Computed values

HSE06 band edges on the r2SCAN+rVV10 line-up gives an orthorhombic (Pca2_1) Hf0.5Zr0.5O2(001) ferroelectric capacitor with W(110) electrodes at zero bias (8 cation planes thick, ordered alloy, bcc W strained to fit the film, abrupt single-domain model, polarization counted from cubic fluorite, with Hf in place of all the outermost cations at its top interface, polarized away from the top interface) (remark: this method missed its lab check) an electron SBH at the interface on the tail side of the polarization vector of 1.92 eV, an n-type Schottky barrier with polarisation pointing towards the interface of 2.48 eV, a hole SBH at the interface on the tail side of the polarization vector of 3.86 eV and a Φp (P pointing toward the interface) of 3.30 eV.

optB88-vdW//rev-vdW-DF2 gives the reaction Ti(N(CH3)2)3(Cp)* + H* → Ti(N(CH3)2)3* + CpH* on Si-terminated TiSi(210) (axes b < c < a) (remark: the same calculation in rev-vdW-DF2 missed its lab check; the path may rise further; a lower path, on which other bonds change too, may exist; an H atom lies under the surface at this top, so a lower path may exist; only an estimate, as no saddle converged) an activation energy relative to the separately adsorbed reactants of 0.91 eV.